Calculated properties

DFT-PBEsol predicts that the (100) surface of PdNiP in P4/nmm (7.1 Å film) has a calculated bandgap of 0.00 eV.

SevenNet-l3i5 (machine-learned potential) predicts that Y2HfP3 (yttrium hafnium phosphide) in I4/mmm has a lowest q = 0 optical phonon frequency ν_opt (minus sign if imaginary) of 57.80 1/cm.

LAK predicts that a neutral vacancy on the Pt sublattice (V_Pt) (next to 3 La and 6 Sn) in La-Pt-Sn compound LaPtSn in P31m (27-atom cell, from the pure elements) (remark: doubtful: it includes the strain energy of another functional's geometry) has a ΔE_f of 2.37 eV.

r2SCAN-L predicts that substitutional P on the O site (P_O) (site 1 of 3) in Mg5ZnO6 (magnesium zinc oxide) in R32 (1 in 24) (remark: doubtful: it includes the strain energy of another functional's geometry) has a ΔE_sub of 8.47 eV.

optB88-vdW gives the (11-20) surface of NbAuSe2 in P63/mmc (8.5 Å film) (remark: doubtful: it includes the strain energy of another functional's geometry) a surface energy per unit area of 1.04 J m-2.

rVV10 gives a two-dimensional crystal of ordered W0.5Mo0.5S1.5Se0.5 in Pmn2_1 (1 layer) (remark: doubtful) a direction-averaged hole mass m_h (harmonic mean) of 0.537 m_0.

DFT-PBEsol gives a neutral Ir vacancy (next to 8 Co and 4 Ni) in Ir2RhCo4Ni in P4/mmm (32-atom cell) an average DOS within approximately ±0.4 eV of the Fermi level of 1.518 states/eV per atom, a spin polarisation of the electronic states near the Fermi level of -12.26 %, a total spin moment m_s of the cell of 24.58 Bohr magnetons and a largest local spin magnetic moment μ_spin of 1.520 Bohr magnetons.

DFT-HSE06 predicts that substitutional I on the Te site (I_Te) in CrPd5Te (chromium palladium telluride) in P4/mmm (1 in 4) (remark: not the ground state) has a total spin moment m_s of the cell of 15.37 Bohr magnetons and a largest local spin magnetic moment μ_spin of 3.624 Bohr magnetons.

DFT-PBEsol predicts that the (110) surface plane of Y-Sc-Ir compound YSc2Ir3 in P4/mmm (9.1 Å film) has a surface energy per unit area of 1.82 J m-2.

rVV10 predicts that a two-dimensional crystal of ZrNb2Te6 (zirconium niobium telluride) in C2/m (2 layers) has a calculated bandgap of 0.00 eV.

DFT-HSE06 gives a neutral native Co interstitial (Co_i) in Y-Co-Ga compound Y2Co2Ga in P4/mbm (30-atom cell, from the pure elements) (remark: doubtful: it includes the strain energy of another functional's geometry) a ΔE_f of 1.26 eV.

vdW-DF-cx predicts that the (110) surface of Ir3Ni in P4/mmm (5.7 Å film) has an average DOS within approximately ±0.2 eV of the Fermi level of 1.346 states/eV per atom.

DFT (LDA) predicts that a two-dimensional crystal of HfZrVS6 (hafnium zirconium vanadium sulfide) in P312 (2 layers) has a vacuum work function of 6.10 eV.

DFT (LDA) predicts that Ag2PdSn in P-6m2 has an average DOS within approximately ±0.2 eV of the Fermi level of 0.488 states/eV per atom and a Fermi-surface average of v_F of 7.173 10⁵ m/s.

DFT-PBEsol predicts that SrLaCuTe3 (strontium lanthanum copper telluride) in P2_1/m has a V/N of 31.8 Å^3/atom.

HSE12s gives a neutral C vacancy in C in P6/mmm (72-atom cell) (remark: doubtful) a total spin moment m_s of the cell of 0.500 Bohr magnetons and a largest local spin magnetic moment μ_spin of 0.036 Bohr magnetons.

DFT-HSE06 predicts that Cl substituting for B in TaB in Cmcm (7.14% Cl) has an average DOS within approximately ±0.4 eV of the Fermi level of 0.235 states/eV per atom.

PET-MAD-S 1.6+D3(BJ) (machine-learned potential) gives neutral interstitial H (H_i) in ZnSb2Te in R3m (28-atom cell, from the pure elements) a ΔE_f of 0.93 eV.

DFT-PBEsol gives the (100) surface of Ca2LaIr in Pnma (7.5 Å film) a mean NN distance of 2.878 Å, a film thickness t from the outermost nuclear positions of 5.761 Å and a shortest interatomic distance of 2.691 Å.

DFT (LDA) predicts that the (101) surface plane of Sc-Ir-Zn compound Sc3Ir2Zn in P4/mmm (6.1 Å film) has a vacuum work function of 3.77 eV.

DFT-r2SCAN predicts that the (001) surface plane of Ag3Te2 (silver telluride) in P-42_1m (15.4 Å film) has a surface energy per unit area of 0.26 J m-2.

DFT-HSE06 predicts that the (010) surface plane of CuBSe2 in Pna2_1 (7.3 Å film) has a CBM depth below vacuum of 3.23 eV.

DFT-HSE06 gives the (100) surface plane of Hf2ZrNbN4 (hafnium zirconium niobium nitride) in I-4m2 (9.0 Å film) a calculated bandgap of 0.00 eV.

rMS-RPBEl gives Al4Ga2PN5 in C2 a direction-averaged hole mass m_h (harmonic mean) of 0.449 m_0.

DFT-PBEsol gives the Sc-Pd-Ga compound Sc3PdGa5 in P31m an average DOS within approximately ±0.4 eV of the Fermi level of 0.294 states/eV per atom.

HSE06+BSE predicts that β-Y2Si2O7 has an index of refraction n at a wavelength of 589 nm accounting for electron-hole attraction of 1.852. In the lab, Y2Si2O7 (phase not stated) shows a refractive index of 1.731 (at 589 nm, least principal value).

DFT-r2SCAN predicts that γ-TiCu in P4/nmm has an average DOS within approximately ±0.4 eV of the Fermi level of 0.566 states/eV per atom.

DFT-HSE06 gives Pd substituting for Pt in Ta4Pt in I4/m (1 in 5) a ΔE_sub of 1.00 eV.

DFT-PBEsol gives a neutral vacancy on the Rb sublattice (V_Rb) in Rb2MnF5 (rubidium manganese fluoride) in P4/mmm (32-atom cell) (remark: doubtful) a total spin moment m_s of the cell of 0.001 Bohr magnetons and a largest local spin magnetic moment μ_spin of 3.039 Bohr magnetons.

r2SCAN+rVV10 predicts that substitutional Ti on the Zn site (Ti_Zn) in stannite-type Cu2ZnGeS4 (1 in 5) has a calculated maximum bandgap in the neighbourhood of the Fermi energy of 0.525 eV and a calculated highest occupied to lowest unoccupied eigenvalue gap of 0.266 eV. When undoped Cu2ZnGeS4 (stannite, I-42m) is measured, the band gap is 2.25 eV (300 K, direct).

DFT (LDA) predicts that the (001) surface plane of Ni-Cu-Sn compound NiCu2Sn4 in C2/m (5.1 Å film) (remark: doubtful) has an average DOS within approximately ±0.2 eV of the Fermi level of 0.362 states/eV per atom.

MACE-MPA-0 (machine-learned potential) gives a neutral vacancy on the Ge sublattice (V_Ge) (site 5 of 6) in Sn2Si2Ge3 in P1 (42-atom cell, from the pure elements) (remark: doubtful: a label or description may not fit the structure that was computed) a ΔE_f of 2.10 eV.